Simulation summary

Crystal & Space group & System & experiment & Functional & Remark & Result \\
\hline
BaCu2Al & No. 166 & (10-10) facet, 6.2 Å film & - & HSE06 hybrid DFT & - & density of states within about 0.2 eV of the Fermi level 0.363 states/eV per atom \\
CsMgH3 & No. 166 & substitutional calcium impurity at the magnesium site (site 1 of 2), 16.7% Ca & - & HSE06 hybrid DFT & - & lattice constant a 6.246 Å; lattice constant c 23.18 Å; mean distance from the doped site to its 6 nearest neighbours 2.234 Å; change in volume per atom 4.797 % \\
RhPt3Zn4 & P4/mmm & - & - & OFR2 & doubtful: it includes the strain energy of another functional's geometry & formation energy -0.53 eV per atom \\
ordered Hg0.5Zn0.5S0.5Te0.5 & No. 3 & - & - & r²SCAN+D3(BJ) & - & formation energy -0.35 eV per atom \\
Ti6MoCo5 & No. 71 & (001) facet, 12.6 Å film & - & EAM (force field) & - & surface energy 1.63 J/m² \\
ordered VMo0.5W0.5O5 & No. 81 & - & - & PET-OMat-S (machine-learned potential) & - & volume 14.9 Å³ per atom \\
Mg2LaPt2 & No. 69 & - & - & vdW-DF-C09 & - & density of states within about 0.4 eV of the Fermi level 0.488 states/eV per atom \\
NpSeO5 & - & substitutional nitrogen impurity at the oxygen site (site 3 of 3) in a sheet, 5% N & - & HSEsol & doubtful & ionization potential 7.79 eV \\
V5Sb4 & No. 87 & (110) facet, 6.9 Å film & - & r2SCAN meta-GGA & - & surface energy 0.50 J/m² \\
BaMnRuP2 & I-4m2 & (100) surface, 7.8 Å film & - & PBEsol+DMFT & - & largest lasting moment of a d shell in the paramagnet 3.191 μB; largest instantaneous moment of a d shell 3.392 μB \\
CaMgAl4 & No. 216 & neutral aluminum-on-magnesium antisite, 48-atom cell & - & HSE06 hybrid DFT & doubtful & density of states within about 0.4 eV of the Fermi level 0.471 states/eV per atom \\
Ti3MoN2 & C2/m & - & - & PET-OMat-S (machine-learned potential) & - & formation energy -1.08 eV per atom \\
Ca4IrZn & No. 15 & (001) facet, 8.2 Å film & - & DFT (PBEsol) & - & work function 2.90 eV \\
VW4Si10 & No. 69 & (001) facet, 11.3 Å film & - & r2SCAN meta-GGA & - & density of states within about 0.2 eV of the Fermi level 0.463 states/eV per atom \\
Y2IrSi2 & No. 12 & substitutional rhodium impurity at the iridium site, 1 in 6 & - & r2SCAN meta-GGA & - & lattice constant a 10.61 Å; lattice constant b 4.207 Å; lattice constant c 10.05 Å; mean distance from the doped site to its 4 nearest neighbours 2.471 Å; change in volume per atom 0.056 % \\
ordered Sc0.5Ga0.25Al0.25N & No. 6 & substitutional cadmium impurity at the gallium site, 1 in 4 & - & HSE06 hybrid DFT & - & substitution energy 3.71 eV \\
Zn3Al2Sn3N8 & No. 81 & substitutional germanium impurity at the aluminum site (site 2 of 2), 1 in 4 & - & MGGAC & - & computed widest gap near the Fermi level 1.076 eV; computed gap between filled and empty levels 0.000 eV \\
In4Ga2PAs5 & No. 6 & neutral arsenic-on-gallium antisite (site 1 of 2), 24-atom cell, from the pure elements & - & rev-vdW-DF2 & doubtful: it includes the strain energy of another functional's geometry & formation energy 1.80 eV \\
ordered Sn0.25Ge0.5625Si0.1875 & No. 1 & neutral interstitial silicon, 32-atom cell, from the pure elements & - & MACE-MPA-0 (machine-learned potential) & doubtful: a label or description may not fit the structure that was computed & formation energy 1.73 eV \\
AlAsSiS & - & substitutional indium impurity at the aluminum site in a sheet, 1 in 12 & - & HSE06 hybrid DFT & doubtful & ionization potential 6.25 eV \\
CaCoS2O8 & C2/m & - & - & r2SCAN meta-GGA & - & largest spin moment on one atom 2.655 μB \\
ThSi2-type YSi2 & No. 141 & (110) facet, 11.1 Å film & bulk YSi2 (phase not stated): band gap 0 eV (metallic, no gap) & rev-vdW-DF2 & - & computed band gap 0.00 eV \\
BaCuGa2 & No. 63 & (001) facet, 7.1 Å film & - & EV93 & - & work function 2.92 eV \\
Sr3Ni3Ga4 & No. 160 & - & - & r2SCAN meta-GGA & doubtful: the average over energy may be far from the value at the Fermi level itself, and can even change the other way & density of states within about 0.4 eV of the Fermi level 0.456 states/eV per atom \\
Cs5F4Cl & No. 12 & neutral hydrogen interstitial defect, 30-atom cell, from the pure elements & - & optB88-vdW & doubtful: it includes the strain energy of another functional's geometry & formation energy 3.58 eV \\
delta′-NbN & P63/mmc & Cd substituting for Nb, 1 in 18 & - & DFT (PBEsol) & - & substitution energy 4.71 eV \\
Sc6ON4 & No. 12 & - & - & r2SCAN meta-GGA & - & mean distance from N to its 6 nearest neighbours 2.231 Å; mean distance from O to its 6 nearest neighbours 2.260 Å \\
Y5InSe4 & No. 87 & - & - & r2SCAN meta-GGA & - & lattice constant a 9.287 Å; lattice constant c 5.859 Å \\
IrPt3Ge4 & No. 6 & neutral missing platinum atom (site 2 of 3), 32-atom cell & - & HSE06 hybrid DFT & - & density of states within about 0.4 eV of the Fermi level 0.208 states/eV per atom \\
MgPt9Al2 & No. 123 & substitutional cadmium impurity at the aluminum site, 1 in 8 & - & r2SCAN meta-GGA & - & density of states within about 0.4 eV of the Fermi level 0.640 states/eV per atom \\
Ba4O3 & No. 215 & substitutional arsenic impurity at the oxygen site, 1 in 12 & - & DFT (PBEsol) & - & computed widest gap near the Fermi level 0.211 eV; computed gap between filled and empty levels 0.000 eV \\
ordered Cd0.5Zn0.5Si0.5Ge0.5As2 & No. 82 & - & - & r2SCAN meta-GGA & - & volume 23.3 Å³ per atom \\